When the (100) surface of ScZrMoO6 (space group P42nm) (ending in O over 2 O) is calculated with r²SCAN+U, the surface energy γ is 1.1 J/m^2.